Calculated properties

At the DFT-r2SCAN level, Ta2Mo2C3 [C2/m] shows a mean on site force constant (Ta) of 278 N/m, a mean on site force constant (Mo) of 256 N/m and a mean on site force constant (C) of 282 N/m. At the DFT-r2SCAN level, AgCu2SbS4 [I-42m] shows a mean on site force constant (Ag) of 47 N/m, a mean on site force constant (Cu) of 56 N/m, a mean on site force constant (Sb) of 218 N/m and a mean on site force constant (S) of 122 N/m. At the DFT-r2SCAN level, Mg3HfZr2N6 [C2/m] shows a mean on site force constant (Mg) of 124 N/m, a mean on site force constant (Hf) of 314 N/m, a mean on site force constant (Zr) of 314 N/m and a mean on site force constant (N) of 210 N/m. According to r2SCAN+U, Ca5VO6 [C2/m] has a mean on site force constant (Ca) of 163 N/m, a mean on site force constant (V) of 148 N/m and a mean on site force constant (O) of 133 N/m. According to r2SCAN+rVV10, (H₃O)₂ZrF₆ [C2/c, monoclinic] has a mean on site force constant (Zr) of 465 N/m, a mean on site force constant (O) of 697 N/m, a mean on site force constant (H) of 213 N/m and a mean on site force constant (F) of 127 N/m. At the r2SCAN+rVV10 level, stannous sulfate [P1̄, triclinic] shows a mean on site force constant (Sn) of 119 N/m, a mean on site force constant (S) of 1186 N/m and a mean on site force constant (O) of 342 N/m. At the r2SCAN+U level, LiSrCoF₆ [P2₁/c, monoclinic] shows a mean on site force constant (Li) of 54 N/m, a mean on site force constant (Sr) of 119 N/m, a mean on site force constant (Co) of 374 N/m and a mean on site force constant (F) of 108 N/m. According to DFT-r2SCAN, K₂Na₃P₃O₁₀ [C2/c, monoclinic] has a mean on site force constant (K) of 46 N/m, a mean on site force constant (Na) of 48 N/m, a mean on site force constant (P) of 1035 N/m and a mean on site force constant (O) of 351 N/m. According to r2SCAN+rVV10, Cs₂PdI₂Cl₄ [I4/mmm, tetragonal] has a mean on site force constant (Cs) of 21 N/m, a mean on site force constant (Pd) of 243 N/m, a mean on site force constant (I) of 49 N/m and a mean on site force constant (Cl) of 79 N/m. According to r2SCAN+U, NiZrTeO₆ [P3̄1c, trigonal] has a mean on site force constant (Ni) of 105 N/m, a mean on site force constant (Zr) of 346 N/m, a mean on site force constant (Te) of 731 N/m and a mean on site force constant (O) of 226 N/m. According to r2SCAN+rVV10, anticotunnite cesium selenide has a mean on site force constant (Cs) of 27 N/m and a mean on site force constant (Se) of 39 N/m. At the DFT-r2SCAN level, Y₂AgZnAs₂O₂ [P4̄m2, tetragonal] shows a mean on site force constant (Y) of 177 N/m, a mean on site force constant (Ag) of 81 N/m, a mean on site force constant (Zn) of 67 N/m, a mean on site force constant (As) of 98 N/m and a mean on site force constant (O) of 176 N/m. At the DFT-r2SCAN level, Sr3CuIrO6 [C2/c] shows a mean on site force constant (Sr) of 121 N/m, a mean on site force constant (Cu) of 191 N/m, a mean on site force constant (Ir) of 612 N/m and a mean on site force constant (O) of 162 N/m. According to DFT-r2SCAN, LiZrNiGa [F4̄3m, cubic] has a mean on site force constant (Li) of 75 N/m, a mean on site force constant (Zr) of 199 N/m, a mean on site force constant (Ni) of 118 N/m and a mean on site force constant (Ga) of 122 N/m. At the DFT-r2SCAN level, LaZnPO [R3̄m, rhombohedral] shows a mean on site force constant (La) of 174 N/m, a mean on site force constant (Zn) of 84 N/m, a mean on site force constant (P) of 138 N/m and a mean on site force constant (O) of 117 N/m. According to DFT-r2SCAN, SrAu2Ga2 [P4/nmm] has a mean on site force constant (Sr) of 57 N/m, a mean on site force constant (Au) of 80 N/m and a mean on site force constant (Ga) of 89 N/m.